DFT results

We ran rev-vdW-DF2 on aluminum replacing one silicon atom 0.5 Å beneath the C54-phase TiSi₂(131) surface terminated by silicon and titanium (indices refer to a cell with a < b < c) and found that its height of Al above the clean surface's top atoms is -0.43 Å, its displacement of Al from the lattice site is 0.14 Å, its distance from Al to the nearest Si is 2.55 Å, its distance from Al to the nearest Ti is 2.67 Å, its Bader charge of Al is 0.78 e and its largest displacement of a host atom is 0.17 Å.
When a Ti atom (in I3Ti; bonded to 3 I, and to Ni of the surface) of reacted TiI4 (split into I3Ti (on Ni) and I (on Al and Ni)) on clean (110) surface of NiAl (surface coverage 1.08 nm⁻²) is calculated with r²SCAN ΔSCF on r²SCAN+rVV10 geometries (remark: not checked against measurements; other products may be lower; less sure for a transition metal in a compound), the core-level Ti 2p3/2 binding-energy shift (relative to Ti bonded to 4 I in gaseous titanium tetraiodide, after adding the adsorbate-free surface's work function) is -3.38 eV, the initial-state part of the Ti 2p3/2 shift (relative to Ti bonded to 4 I in gaseous titanium tetraiodide, after adding the adsorbate-free surface's work function) is -0.60 eV and the final-state (screening) part of the Ti 2p3/2 shift (relative to Ti bonded to 4 I in gaseous titanium tetraiodide, after adding the adsorbate-free surface's work function) is -2.78 eV.
We ran HSE06 ΔSCF on r²SCAN+rVV10 geometries on a B atom (in B2H5; bonded to 3 H and B, and to O of the surface) of reacted B2H6 (split into B2H5 (on O) and H (on Ga)) on amorphous InGaZnO₄ surface at a coverage of 6.9 OH per nm² (surface coverage 0.86 nm⁻²) (remark: not checked against measurements; one small patch, and a learned potential made the glass; the surface is metastable, as it has a lower form; other products may be lower) and found that its core-level B 1s binding-energy shift (relative to B bonded to 4 H and B in gaseous B2H6) is -0.03 eV.
When a neutral Si atom interacting with a neutral Pb atom in vacuum (lowest-energy state found, with respect to the isolated atoms) is calculated with scalar-relativistic PBE0 (remark: not checked against measurements), the interaction energy (0.6 Å apart) is 955.4 eV, the interaction energy (0.7 Å apart) is 577.6 eV, the interaction energy (0.8 Å apart) is 355.1 eV and the interaction energy (0.9 Å apart) is 219.5 eV.
We ran CCSD(T)//ωB97X-D3(BJ) on gaseous SiF3(SH) (name: trifluoro(sulfanyl)silane) (remark: not checked against measurements) and found that its vertical ionization energy is 11.22 eV, its adiabatic ionization energy is 10.67 eV, its adiabatic electron affinity (the anion is in loosely held pieces) is 0.02 eV and its anion vertical detachment energy (the anion is in loosely held pieces) is 3.04 eV.
We ran r2SCAN meta-GGA on an O atom (bonded to 3 Ga; 2.55 Å from the defect) at interstitial H (charge -1; as a hydroxyl; nearest metals Ga at 2.3 Å, Ga at 2.4 Å, In at 2.6 Å, Ga at 2.8 Å and Ga at 3.0 Å) in a-In-Ga-O (cation ratio In:Ga = 1:5) (remark: such values missed their lab check; a learned potential made the glass; metals trap two of the electrons, and in HSE06 such forms are almost never as stable as charge +1) and found that its quadrupole coupling C_Q of ¹⁷O is 4.99 MHz and its field-gradient asymmetry η is 0.18.
We ran PBE0-D3(BJ)//ωB97X-D3(BJ) on the gas-phase reaction WF6 + cyclo[NHSiH2NHSiH2] → W(cyclo[NSiH2NHSiH2])F5 + HF (second reactant: a molecular model of a silazane ring of two Si; surface modeled: silicon nitride) (remark: not checked against measurements; a structure keeps a stray imaginary mode) and found that its reaction enthalpy at 298 K is 12.6 kJ/mol.
When the reaction O-AlEt2* + H2O → O-AlEt(OH)* + C2H6 (co-reactant's ligand exchange; following O-H* + AlEt3 → O-AlEt2* + C2H6; the grafted Al is bonded to one O and one OH of the surface) on α-cristobalite SiO2(101) with 4.9 single silanols per nm² (1.63 nm² cell) is calculated with RPBE//r²SCAN+rVV10 (remark: r2SCAN+rVV10 missed its lab check on barriers), the activation barrier (from the adsorbed state) is 0.71 eV, the transition-state energy (relative to the separated reactants) is 0.07 eV and the reverse barrier (from the adsorbed products) is 1.25 eV.
We ran rev-vdW-DF2//r²SCAN+rVV10 on the reaction C2H4(g) → C2H4* (addition to dangling bonds; one C atom bonds to each site) at an atom of a step's edge and a top atom bonded to it (bare Si and bare C) on otherwise hydrogen-terminated 4H-SiC(000-1) surface with steps one bilayer high (2.62 nm² supercell) (remark: not checked against measurements) and found that its adsorption energy before reaction (negative if bound) is -0.32 eV and its reaction energy (from the separated reactants to the product) is -2.29 eV.
We ran RPBE//rev-vdW-DF2 on CH₃C(O)₂CHC(CH₃)O* + O* -> CH₃C(O)₂CHC(CH₂)O* + OH* on Ru (10-15) (remark: not checked against measurements) and found that its reaction energy (each species adsorbed separately) is -0.18 eV.
We ran ωB97M-V//ωB97X-D3(BJ) on the gas-phase ion-pair formation e⁻ + MoOCl(NMe2) → MoCl(NMe2)⁺ + O⁻ + e⁻ (remark: not checked against measurements; a ground state's spin is unsure) and found that its thermochemical threshold energy at 0 K is 11.87 eV.
We ran r²SCAN-D4//ωB97X-D3(BJ) on the dissociative attachment process e + SCl₂ → Cl⁻ + SCl in the gas phase (remark: not checked against measurements) and found that its thermochemical threshold energy at 0 K is -0.98 eV.
When interstitial Co in α-Al2O3 (space group R-3c) (net spin 2 μB at charge +3 and 3 μB at charge +2, in a metastable form at charge +3) is calculated with r2SCAN meta-GGA (remark: a lower electronic state was found; such values missed their lab check), the relaxation energy (charge +3, from the geometry of charge +2) is 1.16 eV, the Huang Rhys factor (charge +3, from the geometry of charge +2) is 15, the effective phonon energy (charge +3, along the +3/+2 configuration coordinate) is 70 meV, the relaxation energy (charge +2, from the geometry of charge +3) is 1.34 eV, the Huang Rhys factor (charge +2, from the geometry of charge +3) is 17 and the effective phonon energy (charge +2, along the +3/+2 configuration coordinate) is 73 meV.
We ran B2GP-PLYP-D3(BJ)//ωB97X-D3(BJ) on the gas-phase dissociation Ge(O)Me2 → GeMe2 + O (remark: not checked against measurements; a structure keeps a stray imaginary mode) and found that its bond dissociation energy at 0 K is 4.83 eV.
When a vacancy of Si next to interstitial O in diamond cubic Si (space group Fd-3m) (net spin 1 μB at charge +1 and 0 μB at charge 0) is calculated with DD-r²SCAN (remark: a lower electronic state was found; such values missed their lab check), the effective phonon energy (charge +1, along the +1/0 configuration coordinate) is 16 meV, the relaxation energy (charge 0, from the geometry of charge +1) is 0.30 eV, the Huang Rhys factor (charge 0, from the geometry of charge +1) is 25, the effective phonon energy (charge 0, along the +1/0 configuration coordinate) is 12 meV and the emission width at 0 K (electron capture at charge +1) is 0.10 eV.
We ran r²SCAN+rVV10 on an O atom (in C5H7O2; bonded to C; accepting 2 H bonds from O) of reacted acetylacetone (enol) (split into C5H7O2 (on Hf) and H (on O)) on OH-terminated m-HfO₂(001) (7.6 bridging OH nm⁻²) (surface coverage 0.95 nm⁻²) (remark: other products may be lower) and found that its bond length O-C is 1.26 Å, its shortest hydrogen-bond length from H to its acceptor (accepted from O) is 1.60 Å and its height above the adsorbate-free surface's top heavy atom is 2.1 Å.
We ran ωB97M-V//PBE0-D3(BJ) on the gas-phase reaction ZnCl(NMe2) → ZnCl + NMe2 (remark: not checked against measurements) and found that its bond dissociation enthalpy at 298 K is 275.1 kJ/mol, its Gibbs energy of reaction at 298 K and 1 bar is 226 kJ/mol, its Gibbs energy of reaction at 500 K and 1 bar is 192 kJ/mol and its Gibbs energy of reaction at 700 K and 1 bar is 158 kJ/mol.
We ran r²SCAN-D4/SMD//B3LYP-D4 with no outer waters on the aqueous equilibrium [B(OH)3] + C6H6O2 ⇌ [B(C6H5O2)(OH)2] + H2O (ligand, in any protonation state: catecholate) (remark: not checked against measurements, and ωB97M-V/SMD's mean absolute error on binding constants is 8.1 log units) and found that its log10 of the equilibrium constant at 25 °C is -4.8.
When the H2O/2OH defect from one additional water molecule in amorphous In-Ga-Zn-O (cation composition 5:1:6) (at a site beside a void where it rests at charge 0 as two hydroxyls, with O bonded to Zn at 1.99 Å, In at 2.30 Å, In at 2.47 Å, and O bonded to Zn at 2.01 Å, Zn at 2.03 Å, In at 2.16 Å, Fermi level at the conduction band minimum, against water vapour) is calculated with HSE06 (relaxed in HSE06) (remark: a learned potential made the glass; not checked against measurements, and a related check on crystals missed; without dispersion; one site in one model), the formation energy (charge 0) is -1.05 eV.
When EtOH adsorbed on fluorinated β-Ga2O3(010), with 2.9 terminal F and 8.7 bridging F per nm² (0.73 intact molecules per nm²) is calculated with RPBE-D3//r²SCAN+rVV10 (remark: not checked against measurements; the surface is metastable, as it has a lower form), the adsorption energy (negative if bound) is -1.47 eV.
When the gas-phase dissociation CBr3 → CBr2 + Br is calculated with B2GP-PLYP-D3(BJ)//ωB97X-D3(BJ) (remark: not checked against measurements), the bond dissociation energy at 0 K is 2.36 eV.
When decomposition of adsorbed CCCC to adsorbed CCC and adsorbed atomic carbon on Si-terminated CoSi₂(111) is calculated with rev-vdW-DF2 (remark: the saddle has no imaginary mode on a rigid slab; the surface itself rearranges), the C-C distance in the transition state (breaking bond) is 2.24 Å, the net Bader charge on the adsorbate in the transition state is -4.53 e and the zero-point correction to the forward barrier is -0.07 eV.
When the octahedral-to-trigonal-bipyramidal coordination change from singlet [Ca(NH₃)(OH)(H₂O)₄]⁺ to singlet [Ca(NH₃)(OH)(H₂O)₃]⁺ in water (stoichiometry completed with H₂O(l)) is calculated with r²SCAN-D4/SMD//B3LYP-D4 with no outer waters (remark: not checked against measurements), the standard Gibbs energy change at 25 °C is 17.5 kJ/mol.
When the gas-phase dissociative electron attachment e⁻ + MoCl4(NH2) → MoCl3(NH2) + Cl⁻ is calculated with B2GP-PLYP-D3(BJ)//ωB97X-D3(BJ) (remark: not checked against measurements), the thermochemical threshold energy at 0 K is -0.87 eV.
When a C atom (bonded to 3 H and N; one of 4 alike) of intact adsorbed Zr(NEtMe)4 on clean (100) surface of MgO (surface coverage 0.71 nm⁻²) is calculated with r²SCAN ΔSCF on r²SCAN+rVV10 geometries (remark: its lab check passed, but had no case like this), the core-level C 1s binding energy (from the vacuum level of the adsorbate-free surface, calibrated to one measured line) is 289.95 eV.
When SiH₂Cl₂/Mo(110), clean surface (0.89 intact molecules per nm²) is calculated with r²SCAN+rVV10 (remark: this method missed its lab check; at best metastable, as a reacted form is lower in r2SCAN+rVV10), the adsorption energy (negative if bound) is -2.87 eV.
We ran harmonic transition-state theory on RPBE//rev-vdW-DF2 on the dissociation of adsorbed RuCl₂(CO)₂ into adsorbed RuCl₂(CO) and CO on the Al-terminated RuAl(100) surface and found that its log10 of the forward rate constant in s⁻¹ (200 °C) is 1.8, its log10 of the forward rate constant in s⁻¹ (300 °C) is 4.0, its log10 of the forward rate constant in s⁻¹ (400 °C) is 5.5 and its log10 of the backward rate constant in s⁻¹ (300 °C, per site at unit coverages) is 7.4.
When an N vacancy near the pseudomorphic Al₀.₂₅Ga₀.₇₅N/GaN(0001) interface (d = 4.2 Å from interface 1 into GaN, (0001) Ga-face of GaN abutting Al₀.₂₅Ga₀.₇₅N, NN: 4 Ga) is calculated with HSE06 hybrid DFT (remark: one site in one model; a metastable level; this method missed its lab check), the vertical level above valence band of GaN (charge +3 to +2) is 1.47 eV, the relaxation energy after the vertical transition (charge +3 to +2) is 0.95 eV, the vertical level above valence band of GaN (charge +2 to +3) is -0.33 eV, the relaxation energy after the vertical transition (charge +2 to +3) is 0.85 eV and the mass-weighted displacement ΔQ between the charge states (+3/+2) is 4.0 amu^½ Å.
When the reaction (CH3)2NNH2* → CH3N(CH3)NH* + H* on Hf/N-terminated HfN(100) is calculated with RPBE//rev-vdW-DF2 (remark: the program warned about an electronic state; the barrier may be too low, as DFT didn't follow the whole path), the activation barrier from the adsorbed reactant is 0.66 eV and the energy of the transition state relative to the gas-phase reactant is 0.37 eV.
We ran DLPNO-CCSD(T)/CBS//B3LYP-D4 plus ωB97M-V/SMD solvation on the aqueous process yielding SiF₃(OP(O)(OH)₂) + SiF(OH)₃ from H₃PO₄ + SiF(OH)₂(OSiF₃) (non-ionized species at 1 mol·L⁻¹ in pure water, solvent not modeled explicitly) (remark: checked against only a few measurements) and found that its Gibbs energy of reaction at 25 °C is 21.1 kJ/mol.
When the aqueous cleavage of the Si-N bond of Si(NHSiH3)2F-NHSiH3 (a cluster model of silicon nitride) by water (helped by H3PO4) (3 further explicit waters, etchant at 1 mol/L, associative path) is calculated with r²SCAN-D4/SMD//B3LYP-D4 (remark: this method missed its lab check; the vibrations don't confirm a saddle), the Gibbs energy of the first transition state relative to the separated reactants (Si-O forms, 25 °C) is 38.1 kJ/mol.
When hydrogen on oxygen's site in a stack of monoclinic HfO₂(010) sandwiched between TiN(001) electrodes (N = 9.4×10¹³ cm⁻², 1.8 Å from the electrode's outermost plane at interface 1, site with 3 Hf and 1 Ti bonds) is calculated with r2SCAN meta-GGA (remark: one site in one model; not checked against measurements), the formation energy at the electrode's Fermi level (against H2 molecules and O2 molecules) is 5.15 eV.